Simulation summary

With RPBE//r2SCAN+rVV10, we obtain for a neutral B atom on In's site in clean InN(0001)-2×2 with In adatoms (1.30 nm² cell) (remark: r2SCAN+rVV10 missed its lab check) a segregation energy from the fifth atomic layer to a threefold top-layer site (negative if favourable) of -1.72 eV.